First-principles data

- BiHgI3Zn2 (Pm): r²SCAN Hg–neighbour distance averaged over the 2 closest atoms 2.832 Å, Zn–neighbour distance averaged over the 2 closest atoms 2.638 Å
- ordered Tl2Cd0.5Hg0.5Se2 (P2/m): r²SCAN Hg–neighbour distance averaged over the 2 closest atoms 2.470 Å, Cd–neighbour distance averaged over the 2 closest atoms 2.474 Å